First-principles data

Calculations on ZnCdW2O6 [R3] (at 10 GPa) with DFT (PBEsol) yield a density of states within about 0.2 eV of the Fermi energy of 0.438 states/eV per atom.
Calculations on Al6WTa [P4/mmm] with r2SCAN meta-GGA yield a density of states within about 0.2 eV of the Fermi energy of 0.390 states/eV per atom.